First-principles data

We ran r²SCAN on HfTa₂MoC₃ (R3m) and found that its a-axis lattice constant is 3.120 Å and its unit-cell edge length c is 30.79 Å.

We ran r²SCAN on the point defect Zn(Ag) in Ag₂Cu₃Al₈ (Cmmm) (1 in 4) and found that its a-axis lattice constant is 8.259 Å, its lattice constant b is 12.16 Å, its unit-cell edge length c is 4.135 Å, its mean dopant–neighbour distance over the 8 closest atoms is 2.577 Å and its relative change in volume per atom is -0.690 %.

We ran r²SCAN on PtNiPb₂O₆ (R3) (remark: not the ground state) and found that its a-axis lattice constant is 5.567 Å and its unit-cell edge length c is 13.91 Å.

We ran r²SCAN on the point defect Pb(Sn) in TaNbSn₄ (I4/mcm) (1 in 16) and found that its a-axis lattice constant is 6.914 Å, its unit-cell edge length c is 11.42 Å, its mean dopant–neighbour distance over the 13 closest atoms is 3.327 Å and its relative change in volume per atom is 0.445 %.